DFT results

[rev-vdW-DF2] α-cristobalite SiO2(101) with 4.9 single silanols per nm², band of the Hf-Cl stretch of Cl bonded to Hf (the higher in wavenumber of 2 such; one mode per cell) at the reacting site after the step Ta-O-H* + HfCl4 → Ta-O-HfCl3* + HCl (earlier: TaCl5 binds at O-H and loses Cl as HCl, then H2O replaces the grafted group's Cl with OH, releasing HCl (four times)), 1.6 nm² cell (remark: not checked against measurements; the product may have lower forms; less sure, as it couples to atoms that were held): out-of-plane IR intensity per cell = 6.4 km/mol
[r2SCAN+rVV10] Si(100)-(2×1), with one H on each dimer atom, band of the C-C stretch of CH3 bonded to C (mixed with the rock of CH3 bonded to C; the higher in wavenumber of 2 such; one mode per cell) at the reacting site after the step Si-H* + Hf(NEtMe)4 → Si-NEtMe* + HfH(NEtMe)3, 1.2 nm² cell (remark: not checked against measurements; the product may have lower forms): out-of-plane IR intensity per cell = 0.1 km/mol